First-principles data

| formula | symmetry | system | functional | result | experiment |
|---|---|---|---|---|---|
| Mn2GaC MAX phase | - | - | DFT-r2SCAN | ρ 7.02 g/cc; formation energy ΔE_cp relative to the most competing phases -7 meV atom⁻¹; N(E_F) 0.39 per eV per atom | density = 6.96 g/cm³ (theoretical density from lattice parameters) |
| Zn2WO5 | C2/m, monoclinic | spin polarization neglected | DFT-r2SCAN | ρ 5.89 g/cc; energy of cohesion 5.08 eV/atom | - |
| NiCoScF7 | Cc | - | r²SCAN+U | ρ 4.07 g/cc; formation energy ΔE_cp relative to the most competing phases 36 meV atom⁻¹ | - |
| molybdenum dioxide | Pnma, orthorhombic | spin polarization neglected | DFT-r2SCAN | ρ 6.28 g/cc; energy of cohesion 5.77 eV/atom; N(E_F) 0.022 per eV per atom | MoO2 (P21/c): density = 6.47 g/cm³ (given as specific gravity), cohesive energy = 6.03 eV per atom (heats of formation) |
| LaAu3C3 | P3m1, trigonal | - | DFT-r2SCAN | ρ 10.32 g/cc; formation energy ΔE_cp relative to the most competing phases 45 meV atom⁻¹; energy of cohesion 5.69 eV/atom; N(E_F) 0.23 per eV per atom | - |
| Sc2SnO5 | C2/c, monoclinic | - | r²SCAN+rVV10 | ρ 5.15 g/cc; formation energy ΔE_cp relative to the most competing phases 67 meV atom⁻¹; energy of cohesion 6.38 eV/atom | - |
| Y2Cu2O5 | Pmmn, orthorhombic | - | r²SCAN+U | ρ 5.12 g/cc; formation energy ΔE_cp relative to the most competing phases 55 meV atom⁻¹ | - |
| ScRuSn2 | Immm | - | DFT-r2SCAN | ρ 7.97 g/cc; formation energy ΔE_cp relative to the most competing phases 40 meV atom⁻¹; energy of cohesion 4.66 eV/atom; N(E_F) 0.60 per eV per atom | - |
| RbKBa5MgFe4W2O19 | P6_3mc, hexagonal | - | DFT-r2SCAN | ρ 5.98 g/cc; formation energy ΔE_cp relative to the most competing phases 36 meV atom⁻¹; energy of cohesion 5.58 eV/atom | - |
| Sc2S5 | C2, monoclinic | - | r²SCAN+rVV10 | ρ 2.53 g/cc; formation energy ΔE_cp relative to the most competing phases 47 meV atom⁻¹; energy of cohesion 4.94 eV/atom | - |
| Ca2(C2O4)(O2) | C2/m, monoclinic | - | DFT-r2SCAN | ρ 2.40 g/cc; formation energy ΔE_cp relative to the most competing phases 472 meV atom⁻¹; energy of cohesion 5.60 eV/atom | CaCO3 (R-3c): cohesive energy = 2849.3 kJ/mol (298 K, enthalpy of atomisation at 298.15 K); CaCO3 (calcite (Iceland spar), R-3c): density = 2.7 g/cm³ (290 K) |
| MnFeAl2Rh4O12 | P-6m2, hexagonal | - | r²SCAN+U | ρ 6.20 g/cc | - |
| MoAu3P2 | P2_1/m, monoclinic | spin polarization neglected | r²SCAN+rVV10 | ρ 12.07 g/cc; energy of cohesion 4.33 eV/atom; N(E_F) 0.179 per eV per atom | - |
| NbNiAs2 | P6_3/mmc, hexagonal | spin polarization neglected | r²SCAN+rVV10 | ρ 8.00 g/cc; energy of cohesion 5.02 eV/atom; N(E_F) 0.422 per eV per atom | - |
| Re4OsC | P-6m2 | - | DFT-r2SCAN | ρ 20.15 g/cc; formation energy ΔE_cp relative to the most competing phases 34 meV atom⁻¹; energy of cohesion 7.70 eV/atom; N(E_F) 0.52 per eV per atom | - |
| ZnRu2O5 | Cc, monoclinic | - | DFT-r2SCAN | ρ 7.08 g/cc; formation energy ΔE_cp relative to the most competing phases 94 meV atom⁻¹; energy of cohesion 4.74 eV/atom | - |
| Co2Zr2TaN5 | C2/m | - | DFT-r2SCAN | ρ 8.16 g/cc; formation energy ΔE_cp relative to the most competing phases 121 meV atom⁻¹; energy of cohesion 6.34 eV/atom | - |
| PaNiAg4 | P2/m, monoclinic | - | DFT-r2SCAN | ρ 11.41 g/cc; formation energy ΔE_cp relative to the most competing phases 32 meV atom⁻¹; energy of cohesion 3.83 eV/atom; N(E_F) 0.53 per eV per atom | - |
| Zn2CoMnO4 | Pm, monoclinic | - | r²SCAN+U | ρ 5.24 g/cc; formation energy ΔE_cp relative to the most competing phases 18 meV atom⁻¹ | - |
| VTlH | Pmmn, orthorhombic | - | DFT-r2SCAN | ρ 9.30 g/cc; formation energy ΔE_cp relative to the most competing phases 71 meV atom⁻¹; energy of cohesion 3.15 eV/atom; N(E_F) 0.27 per eV per atom | - |
| CuZn9O10 | Cm, monoclinic | - | r²SCAN+U+rVV10 | ρ 5.77 g/cc; formation energy ΔE_cp relative to the most competing phases 38 meV atom⁻¹ | - |
| HoCoFeCl7 | C2/m, monoclinic | - | r²SCAN+U+rVV10 | ρ 3.89 g/cc; formation energy ΔE_cp relative to the most competing phases 9 meV atom⁻¹ | - |
| CaY2S4 | Cmmm, orthorhombic | - | r²SCAN+rVV10 | ρ 3.40 g/cc; formation energy ΔE_cp relative to the most competing phases 139 meV atom⁻¹; energy of cohesion 5.62 eV/atom | CaY2S4 (Yb3S4 type, Pnma): density = 3.48 g/cm³ (low-temperature modification, X-ray) |
| Sr2AlOsO6 | Fm-3m, cubic | - | DFT-r2SCAN | ρ 7.05 g/cc; formation energy ΔE_cp relative to the most competing phases -49 meV atom⁻¹; energy of cohesion 5.86 eV/atom | - |